Computed values

Crystal	Symmetry	Case	Method	Remark	Result
C2H6Cl5SeTa	Cmc21	under biaxial strain of +1% in the (001) plane	r²SCANh	-	calculated band gap 3.26 eV
Rb2SiAsP	Ima2	-	PBEsol+D3	doubtful: it includes the strain energy of another functional's geometry	formation energy -0.55 eV per atom
Ne	Im-3m	-	r²SCAN+D3(BJ)	doubtful: two programs disagree under rVV10	volume 17.7 Å³ per atom
HgBe3S3Se	Pmm2	-	HSE06	-	volume 17.4 Å³ per atom
AuCuGaAl	F-43m	-	PET-OMat-S (machine-learned potential)	-	lowest optical phonon at the zone centre (negative if imaginary) 67.46 cm⁻¹
CsKGe2As2	P3m1	-	PET-OMat-S+D3(BJ) (machine-learned potential)	-	lowest optical phonon at the zone centre (negative if imaginary) 45.10 cm⁻¹
C10H10F6IN2P	C2/m	-1.5% biaxial strain in the (100) plane, other dimensions held	r²SCAN+D3(BJ)	-	calculated smallest direct gap 3.806 eV
HfV8Mo2W	P3m1	-	PBEsol	-	volume 14.3 Å³ per atom